MgCdAl4O8 (magnesium cadmium aluminum oxide) (F-43m)
functional: vdW-DF2
bulk modulus: 152 GPa